DFT results

When SiI4 (Pbcn) is calculated with diffusion Monte Carlo on cohesion (with LDA's fixed nodes), the DMC cohesive energy is 2.47 eV per atom. As measured, SiI4 (Pa-3) has a cohesive energy of 2.18 eV per atom (heats of formation).
When BaLaTaO5 (P2_1/c) is calculated with r2SCAN, the magnetization M is 0.0 μ_B/atom.
We ran r2SCAN on AgTeOF5 (C2/c) and found that its magnetization M is 0.0 μ_B/atom.
When Ta(BF4)F4 (C2/m) is calculated with r2SCAN, the magnetization M is 0.0 μ_B/atom.
We ran r2SCAN+DMFT at 600 K with a fixed double counting on Mn2CoGe (I-4m2) (double counting: fixed, kelvin: 600) and found that its minimum of the magnetic-ion character at the VBM and at the CBM (DMFT, 0 if gapless or if the gap is set by a wide band) is 0.00 %.
When YFe2SiC (Cmcm) is calculated with r2SCAN, the shear modulus μ is 83 GPa and the elastic modulus is 209 GPa.
When MgNi2H3 (Cmce) is calculated with r2SCAN, the bulk modulus K is 127 GPa.
When NaFeGa4O8 (P2/m) is calculated with r2SCAN+U, the magnetization M is 0.0 μ_B/atom.